First-principles data

Q: What does PBEsol give for Ca migration along the Σ5 (310)[001] symmetric tilt grain boundary in fcc Rh (remark: the same calculation in r2SCAN missed its lab check)?
A: The diffusion barrier of the Ca_RhV_Rh pair along [001] is 2.54 eV, the diffusion barrier of the Ca_RhV_Rh pair along [1-30] is 2.79 eV, the migration activation energy Em of interstitial(cy) Ca parallel to [001] is 2.08 eV and the migration activation energy Em of interstitial(cy) Ca parallel to [1-30] is 2.45 eV.